Simulation summary

(001)-oriented Os4AcCsP4 surface (P4/mmm, No. 123); PBE; electron work function 1.07 eV
AgLiF6 (P-31c, No. 163); HSE06; theoretical Eg (direct) 3.56 eV
Cs2TeF6 (P31c, No. 159); HSE06; theoretical VBM–CBM gap 5.92 eV
10^19.55 cm⁻³ Ga-doped silicon grown at a temperature of 575 °C; r²SCAN; common logarithm of the number of holes per cubic centimeter 19.55; dopant supersaturation 0.0826 eV